Simulation summary

Zr2AuAl3 (R-3m) / TM / density of states N(E) averaged over approximately E_F ± 0.4 eV: 0.710 states/eV per atom
NbCo5 (F-43m), Ta substituting for Nb, 1 in 4 / TM / density of states N(E) averaged over approximately E_F ± 0.4 eV: 1.319 states/eV per atom / spin polarization around the Fermi energy: -61.17 % / cell spin magnetic moment: 25.52 μ_B / highest spin moment of any atom: 1.608 μ_B